First-principles data

PET-OMat-S+D3(BJ) (machine-learned potential) run on antimony selenobromide (space group P6₃mc) finished: heat of formation = -0.55 eV atom⁻¹